According to LAK with a full core hole on r2SCAN geometries, a hydroxyl's O at interstitial H (charge +1) in amorphous oxide with a metal composition of In:Ga:Zn = 2:1:2 (remark: such values missed their lab check; a learned potential made the glass; some sites aren't minima in HSE06; some sites include a lasting rearrangement of the glass) has a shift in the O K-edge absorption threshold from that of the same atom with no defect, average of the 6 sites with bonds to 2 indium and 1 zinc atoms of 2.00 eV, a shift in the O K-edge absorption threshold from that of the same atom with no defect, average of the 4 sites with bonds to 1 indium and 1 zinc atoms of 1.67 eV, a shift in the O K-edge absorption threshold from that of the same atom with no defect, average of the 4 sites with bonds to 1 indium and 2 zinc atoms of 2.07 eV, an O K-edge absorption centroid shift relative to the same atom without the defect, averaged over 28 sites of 1.03 eV, a minimum signed shift among 28 sites of the O K-edge NEXAFS centroid from that of the same atom in the defect-free cell of 0.60 eV and a highest value over 28 sites of the oxygen K-edge X-ray absorption centroid shift, referenced to the same atom without the defect of 1.51 eV.
According to r2SCAN meta-GGA, the 14 O atoms (those within 4 Å of the defect) at an O vacancy (charge +2; the missing O was bonded to 2 In, 1 Ga and 1 Zn; nearest metals In at 2.0 Å, Zn at 2.0 Å, In at 2.4 Å, Ga at 2.6 Å and Ga at 3.6 Å) in amorphous In-Ga-Zn oxide (In:Ga:Zn = 2:3:1) (remark: not checked against measurements; a learned potential made the glass; without the cell's charged background, about 0.2 eV higher per unit of positive charge) has a mean O 1s binding energy shift in the initial-state approximation, relative to the same atoms without the defect of 0.10 eV.
According to r2SCAN meta-GGA, the Co_Ru substitution at the CSL Σ7 (321)[-111] symmetric tilt boundary in RuAl (CsCl structure) (Ru substitutional site, 2.9 Å off the boundary plane, 1 solute/1.00 nm²) (remark: not checked against measurements) has an energy change on moving the solute from a substitutional site in bulk RuAl to the segregation site of 0.07 eV.
At the rev-vdW-DF2//r2SCAN+rVV10 level, the reaction OH* + EtSH → SEt* + H2O (surface group's replacement) on amorphous InGaZnO4 with 6.9 × 10¹⁴ OH groups/cm² (periodic cell with a 1.16 nm² cross section) (remark: not checked against measurements; one patch of a glass that a learned potential made) shows a forward barrier from the adsorbed state of 0.26 eV, a relative energy of the TS (separated reactants = 0) of -0.42 eV and a reverse barrier from the adsorbed products of 0.42 eV.
At the r2SCAN meta-GGA level, an O atom (bonded to 3 Ga; 3.36 Å from the defect) at an O vacancy (charge +2; the missing O was bonded to 2 Ga and 1 Zn; nearest metals Ga at 1.8 Å, Zn at 2.3 Å, Ga at 2.4 Å, Ga at 3.1 Å and Ga at 3.1 Å) in amorphous ternary oxide containing gallium and zinc in a mole ratio of 2 to 1 (remark: such values missed their lab check; a learned potential made the glass) shows a ¹⁷O C_Q of 4.85 MHz and a η (EFG) of 0.21.
At the PBEsol on r2SCAN+rVV10 geometries level, a ferroelectric Pca2_1 ZrO2(111) film sandwiched between Co(0001) electrodes under short-circuit conditions (6-cation-layer monodomain film, sharp interfaces, hcp Co electrodes strained to the film lattice, P referenced to cubic fluorite) (remark: the same calculation in r2SCAN+rVV10 missed its lab check; an electrode reconstructed; includes any change in the interface's bonding) shows a Δφ_Bn on switching P from pointing toward the electrode to pointing away from it of -0.02 eV.
According to r2SCAN ΔSCF, a metal with a share of the trapped electrons at interstitial H (charge -1; with two electrons trapped on metals) in amorphous Ga-Zn oxide (Ga:Zn = 1:5) (remark: not checked against measurements; a learned potential made the glass; most sites may ionize in a larger cell; most sites include a lasting rearrangement of the glass; most sites are probably less stable than at charge +1) has a Zn 2p binding energy shift scatter (1σ, 42 sites where the selected atom is Zn) of 0.32 eV.
At the r2SCAN meta-GGA level, an In atom (with a share of the trapped electrons; neighbours O at 2.07, 2.22 and 2.33 Å; nearest metal In at 3.06 Å; 4.11 Å from the defect) at interstitial H (charge -1; as a hydroxyl; nearest metals In at 2.3 Å, In at 2.4 Å, In at 2.7 Å, In at 2.9 Å and In at 2.9 Å) in amorphous In-Ga oxide (In:Ga = 3:1) (remark: not checked against measurements; a learned potential made the glass; metals trap two of the electrons, and in HSE06 such forms are almost never as stable as charge +1; without the cell's charged background, about 0.2 eV higher per unit of positive charge; with the core hole its sign may differ) shows an initial-state In 1s core-level binding energy shift relative to the In average in the defect-free film of 0.41 eV and an initial-state contribution to the In 1s binding energy shift, referenced to the same atom with no defect present of 0.23 eV.
According to r2SCAN+rVV10, the reaction Si-O + HCl → Si-Cl + H-O of one molecule with one Si-O bond in B-doped silica glass with B/Si = 4/15 (simulated as Si30B8O72) (one 1.62 Å bond taken as typical, in a 130° Si–O–Si linkage with 4 O on the attacked Si and 2 Si on the leaving-group O, on reaching the transition state) (remark: the glass is a bond-switching model; the highest of 2 saddles) has a Bader charge on the attacked Si atom of 3.18 e, a QTAIM charge of the leaving O atom of -1.46 e, a Bader charge q of the Cl from the incoming molecule of -0.75 e and a partial charge (Bader) on the transferred H of 0.66 e.
According to HISS, one added water molecule (whole or as two hydroxyls) in amorphous In-Ga-Zn oxide (In:Ga:Zn = 1:1:2) (at a site beside a void where it rests at charge 0 as two hydroxyls, with O bonded to Zn at 2.06 Å, Zn at 2.08 Å, In at 2.18 Å, and O bonded to Ga at 1.90 Å, Zn at 2.07 Å) (remark: a learned potential made the glass; not checked against measurements, and a related check on crystals missed; one site in one model; includes a lasting rearrangement of the glass) has an energy of two hydroxyls relative to the intact molecule of -0.54 eV.
At the HSE06 hybrid DFT level, Hg on Sn's site in rutile SnO2 [P42/mnm] (charge -1, spin 1/2, about C2h symmetry) shows a N↑ − N↓ summed over all Hg atoms of 0.28 electrons, a N↑ − N↓ summed over all O atoms of 0.71 electrons and a N↑ − N↓ summed over all Sn atoms of 0.00 electrons.
According to transition-state theory on HSE06-D3(BJ)//r2SCAN+rVV10, the reaction SiH3Cl(g) → SiH2Cl* + H* (dissociative adsorption; SiH2Cl goes to the Sn atom and H to the Ge atom) at neighbouring atoms of two dimers in one row (bare Ge and bare Sn) on clean Ge(001)-2×1 (2.56 nm² cell) (remark: r2SCAN+rVV10 missed its lab check on barriers) has a log10 of the rate in s⁻¹ per unoccupied site for gas-phase reactant at 1 Torr crossing the barrier at 300 °C of -0.8, a log10 of the rate in s⁻¹ per unoccupied site for gas-phase reactant at 1 Torr crossing the barrier at 400 °C of -0.4, a log10 of the rate in s⁻¹ per unoccupied site for gas-phase reactant at 1 Torr crossing the barrier at 500 °C of -0.1, a log10(k/s⁻¹) from the adsorbed state at 300 °C of 5.1, a log10(k/s⁻¹) from the adsorbed state at 400 °C of 6.1 and a log10(k/s⁻¹) from the adsorbed state at 500 °C of 6.8.
At the r2SCAN+rVV10 level, the reaction I* + H* → HI(g) (recombinative desorption) at the two atoms of one dimer (Si-I and Si-H) on otherwise chlorine-terminated Si(001)-2×1 surface (periodic cell with a 2.36 nm² cross section) (remark: not checked against measurements) shows a reaction energy to the separated products of 3.11 eV, an E_adsorbed products − E_reactants, before desorption of 2.37 eV and a desorption energy E_des of the gaseous product of 0.74 eV.
According to r2SCAN+rVV10, the etch step (*Ge)Ge(OH)3 + H2O(g) → *GeH + Ge(OH)4(g) (H2O breaking the last Ge-Ge back bond; once the site has reacted with 2 H2O) on Ge(111), with one H on each top Ge atom (1.25 nm² cell) (remark: this method missed its lab check on barriers) has a forward barrier from the adsorbed state of 1.61 eV and a relative TS energy (separated reactants = 0) of 1.11 eV.
At the HSE06 hybrid DFT level, the (Al(Si)–C(Si)) defect complex in beta-silicon nitride (μ_tot(q = 0) = 1 μB, μ_tot(q = -1) = 0 μB, q = -1 in a metastable atomic configuration) (remark: such values missed their lab check) shows an E_rel (q = 0, from the q = -1 geometry) of 0.87 eV, a S (q = 0, from the q = -1 geometry) of 13, a ħω_eff, charge state q = 0, along the 0/-1 configuration coordinate of 59 meV, an E_rel (q = -1, from the q = 0 geometry) of 0.96 eV, a S (q = -1, from the q = 0 geometry) of 13 and a ħω_eff, charge state q = -1, along the 0/-1 configuration coordinate of 64 meV.
At the optB88-vdW//rev-vdW-DF2 level, the reaction Ru(Me-amd)2(CO)2* → Ru(Me-amd)2(CO)* + CO* on Ru(0001) precovered with 3.8 NH per nm² (1.59 nm² cell, Me-amd: N,N'-dimethylacetamidinate) (remark: the same calculation in rev-vdW-DF2 missed its lab check on clean surfaces' barriers) shows a barrier height from the adsorbed reactant to the transition state of 0.33 eV and a transition-state energy relative to the gas-phase reactant of -3.29 eV.